DFT results

## HfZrSi₂O₈ (space group I-4m2), neutral O vacancy (site 2 of 2), 36-atom supercell, referenced to the pure elements
MACE-MPA-0 (machine-learned potential) results
defect formation energy: 5.63 eV

## Cs₄HgCdTe₂ (space group R-3m), neutral Cd antisite on the Hg site, -2% biaxial strain in the (0001) plane (cubic {111}), 32-atom supercell, referenced to the pure elements
DFT (PBE) results
defect formation energy: 0.58 eV